{"formula": "Si", "case": "carbon–bismuth defect pair (CSi–BiSi), charge 0, spin 1/2, about C3v symmetry, nucleus: Bi with 1 C at 2.60 Å and 3 Si at 2.65 Å, part of the defect, 2.6 Å from the atom with the most spin", "xc": "DD-PBE0 on HSE06 geometries", "net spin on the atom (in its Voronoi cell) [electrons]": 0.080}